LAK on r²SCAN geometries gives an O atom (bonded to 4 In at 2.13 to 2.34 Å) in a-InGaZnO<sub>4</sub> at a low density of 5.53 g/cm³ (quenched structure 8, no defects) (remark: such values missed their lab check; a learned potential made the glass) a ¹⁷O quadrupole coupling C_Q (eQV_zz/h) of 3.04 MHz.